DFT results

## h-BN (space group P6₃/mmc), pair made of boron-site carbon and nitrogen-site oxygen (CB–ON), at the measured lattice, charge 0
r2SCAN results
remark: such values missed their lab check, which had only other elements
initial-state B 1s core-level binding-energy shift relative to the perfect crystal, averaged over 2 atoms 1.9 Å from the defect center: 0.73 eV
initial-state B 1s core-level binding-energy shift relative to the perfect crystal, averaged over 2 atoms 2.6 Å from the defect center: 0.46 eV
B 1s binding energy shift relative to defect-free bulk in the initial-state approximation (single atom 3.2 Å from the defect centre): 0.08 eV
B 1s binding energy shift relative to defect-free bulk in the initial-state approximation (single atom 3.3 Å from the defect centre): 0.08 eV
B 1s binding energy shift relative to defect-free bulk in the initial-state approximation (single atom 3.4 Å from the defect centre): -0.02 eV
B 1s binding energy shift relative to defect-free bulk in the initial-state approximation (single atom 3.6 Å from the defect centre): 0.00 eV